Formula & System & Theory & Remark & ¹⁷O QCC (C_Q) [MHz] \\
\hline
amorphous InGaZnO$_4$ with a low mass density of 5.24 g cm⁻³ & O atom (bonded to 1 In, 1 Ga and 2 Zn; 2.42 Å from the defect) at an O vacancy holding two H (charge 0; as two H on metals; the missing O was bonded to 2 Ga and 1 Zn; nearest metals Zn at 1.7 Å, Ga at 2.0 Å, Ga at 2.7 Å, Zn at 2.8 Å and Zn at 3.5 Å) & LAK on r²SCAN geometries & such values missed their lab check; a learned potential made the glass; includes a lasting rearrangement of the glass & 1.08 \\